compound  symmetry  case  theory  remark  result
BaTi5O11  P21/c  O_i center  r2SCAN with HSE06 band edges  further charges may be stable  unpaired electrons (charge +4) 0.00; unpaired electrons (charge +3) 1; unpaired electrons (charge 0) 0.00; unpaired electrons (charge -2) 0.00
NbCoIrZn(1 0 0) surface  F-43m  terminated by half a layer of CoIr over NbZn  r2SCAN meta-GGA  -  tensile surface stress averaged over directions 2.8 N/m
alpha-quartz SiO2  P3221  nearest-neighbor Hf_Si–Mg_Si pair  HSE06 hybrid DFT  the host may rearrange around Hf_Si–Mg_Si(0); shallow levels aren't counted  highest stable charge 0 e
MgHfN2  I41/amd  S on N's site, in the growth that favours it most  r2SCAN with HSE06 band edges  -  formation energy with Fermi level in mid gap 1.34 eV
Rb3Cu2Cl7(0 1 0) surface  Ccce  terminated by Cl over Rb  r2SCAN+rVV10  -  tensile surface stress averaged over directions 0.1 N/m
Mn2Ga5(1 1 0) surface  P4/mbm  terminated by MnGa2 over 2 Ga  r2SCAN meta-GGA  -  work function 4.41 eV
InTi4N3  P63/mmc  v_In (q = 0) center, In-rich  r2SCAN meta-GGA  -  formation energy 1.89 eV
TaW7  Im-3m  (211) surface, ending in 4 W over TaW3 and, on the other side, ending in TaW3 over 4 W  r2SCAN meta-GGA  -  mean surface energy 3.71 J/m²; mean tensile surface stress averaged over directions 3.3 N/m
ordered CuIn0.5Ga0.5S2  I-4  Mg_Ga center, in the growth that favours it most  r2SCAN with HSE06 band edges  -  formation energy with Fermi level in mid gap 0.22 eV
Fe8Al(1 1 0) surface  I4/mmm  terminated by Fe2Al over 3 Fe and, on the other side, terminated by 3 Fe over 3 Fe  r2SCAN meta-GGA  -  mean surface energy 2.27 J/m²; mean tensile surface stress averaged over directions 1.7 N/m
ordered AgTe0.5S1.5  Cc  Cl_S center, site 4a at 0.26 0.46 0.68, in the growth that favours it most  r2SCAN with HSE06 band edges  -  formation energy with Fermi level in mid gap 0.75 eV
AgCuIn2Te2Se2  C2  (110) surface, ending in Te over In, from the bulk band edges  HSE06 hybrid DFT  -  electron affinity 4.64 eV
V0.375Ga0.625N  P63mc  randomly substituted solid solution  r2SCAN meta-GGA  -  formation energy -0.69 eV per atom
NbRhGe  F-43m  Ga_Ge center, in the growth that favours it most  r2SCAN with HSE06 band edges  -  formation energy with Fermi level at valence band top (charge 0) 1.26 eV; formation energy with Fermi level at valence band top (charge -1) 1.27 eV
ordered CdTe0.25Se0.75  P-43m  Ho_Cd center, in the growth that favours it most  r2SCAN+rVV10 with HSE06 band edges  further charges may be stable  formation energy with Fermi level in mid gap 0.59 eV
PbSn3Te4(0 1 0) surface  Cmmm  terminated by Sn2Te2 over PbSnTe2, from the bulk band edges  HSE06 hybrid DFT  -  ionization potential 4.04 eV
Mg2SiSe4  Pnma  Si on Se's site, site 8d at 0.17 0.52 0.25, in the growth that favours it most  r2SCAN with HSE06 band edges  further charges may be stable  formation energy with Fermi level at valence band top (charge +4) 0.37 eV; formation energy with Fermi level at valence band top (charge +3) 0.88 eV; formation energy with Fermi level at valence band top (charge +2) 0.70 eV; formation energy with Fermi level at valence band top (charge +1) 1.81 eV; formation energy with Fermi level at valence band top (charge 0) 3.23 eV; formation energy with Fermi level at valence band top (charge -1) 5.12 eV
Na3GeTe3(1 0 0) surface  P21/c  terminated by Na over Te  r2SCAN+rVV10  -  outer atoms move out from slab middle (Na) -0.60 Å
NaPr2OsO6(0 1 0) surface  P21/c  terminated by O over O, from the bulk band edges  r2SCAN meta-GGA  4f levels left out  electron affinity 3.48 eV
AcBi3S6  P21/m  Bi_i center  r2SCAN+rVV10 with HSE06 band edges  -  unpaired electrons (charge +3) 0.00; unpaired electrons (charge +2) 1; unpaired electrons (charge +1) 0.00
La7GdO12(1 1 1) surface  I212121  terminated by 3 O over 3 O and 3 O, from the bulk band edges  HSE06 hybrid DFT  -  electron affinity 1.05 eV
WO2  P42/mnm  neutral W vacancy, W-rich  r2SCAN+U  -  formation energy 1.90 eV
perovskite CaZrS3  Pnma  La on Ca's site, in the growth that favours it most  r2SCAN with HSE06 band edges  -  formation energy with Fermi level at valence band top (charge +1) -1.89 eV; formation energy with Fermi level at valence band top (charge 0) 0.13 eV
ZnTe  -  C_i diffusion, charge state 0  r2SCAN meta-GGA  this method missed its lab check  migration barrier (in all three dimensions) 0.93 eV